Computed values

SrAgSn3 in I4mm / r2SCAN / strontium electric field gradient (Vzz): 0.63 ×10²¹ V/m² / Sr quadrupolar asymmetry parameter ηQ: 0.00 / magnitude of CQ(Sr): 4.66 MHz / highest Sr NQR frequency: 0.777 MHz / silver electric field gradient (Vzz): -2.25 ×10²¹ V/m² / Ag quadrupolar asymmetry parameter ηQ: 0.00
V₄GaPN₂ in P6̄m2, No. 187 / r2SCAN / largest sphere-integrated spin magnetic moment: 0.65 μ_B / min E(other magnetic orders) − min E(altermagnetic orders): -13 meV per magnetic atom
Ni2FeGe in F-43m / r2SCAN / minimum nickel–iron bond distance d_min: 2.46 Å / minimum nickel–germanium bond distance d_min: 2.46 Å / nearest-neighbour Ni–Ni distance: 2.46 Å
NiInO₃ in R3c, No. 161 / r²SCAN+U / minimum nickel–oxygen bond distance d_min: 1.96 Å / minimum indium–oxygen bond distance d_min: 2.11 Å
CdVF6 in P-1 / r²SCAN+U / Weiss temperature: 1.6 K
Y₂PdAu₃Ga₄ in P4̄m2, No. 115 / r2SCAN / bare intraband plasma frequency ħω_p: 5.24 eV / lowest of the three principal unscreened plasma energies: 4.53 eV / lowest plasmon energy ħω_pl: 13.32 eV / −ε′/ε″ (633 nm): 0.43 / solar absorptance αs (opaque): 36 % / luminous transmittance of a 10 nm thick film: 34 %
La₂Ni₄ZnSn₃ in P4̄m2, No. 115 / r2SCAN / per-atom electron population of the occupied Zn(3d) states: 10 / centroid of the occupied Zn 3d PDOS (EF = 0): -7.25 eV / per-atom electron population of the occupied Sn(5s) states: 1.4 / centroid of the occupied Sn 5s PDOS (EF = 0): -7.76 eV / per-atom electron population of the occupied Sn(5p) states: 3.0 / centroid of the occupied Sn 5p PDOS (EF = 0): -2.75 eV
Na₃LiBr₄ in Cmmm, No. 65 / r²SCAN+rVV10 / mh* (∥ c): 2.1 m0 / hole effective mass along the b axis: 2.2 m0 / effective hole mass parallel to a: 2.4 m0